First-principles data

PET-MAD-S 1.6 (machine-learned potential) run on B2 ScAu, (110) slab, 14.2 Å film finished: surface energy = 1.3 J/m2
DFT (PBEsol) run on Sc5FeZn4 [P4/mmm], (110) surface, 6.8 Å film finished: surface energy = 1.5 J/m2